Calculated properties

Q: What does DFT-r2SCAN give for an W atom inserted into amorphous LaAlO3 (charge +2, Fermi level at mid-gap, mean over cells' lowest sites) (remark: not checked against measurements; a learned potential made the glass)?
A: The solution energy (against bulk W) is 2.76 eV and the solution energy (against a free W atom) is -5.17 eV.

Q: What does RPBE on r2SCAN geometries give for Si-site Fe (Fe_Si) in Si2 Ti1 (Cmcm, No. 63) (the lowest of the inequivalent sites) (remark: not checked against measurements)?
A: The solution energy (against bulk Fe and bulk Si) is 0.46 eV.